Q: What does r²SCAN give for SrVO₃(010) surface in P2₁/m (5.9 Å thick film)?
A: The net magnetic moment is 0.20 μB per atom.

Q: What does PBEsol+DMFT give for Ba₂NiTe₄O₁₀Cl₂ in P1̄?
A: The largest lasting moment of a d shell in the paramagnet is 1.865 μB and the largest instantaneous moment of a d shell is 1.902 μB.